InMg2Rh [P63/mmc] by DFT-r2SCAN → reflectance dip wavelength 400 nm, reflectivity at the dip wavelength 40 %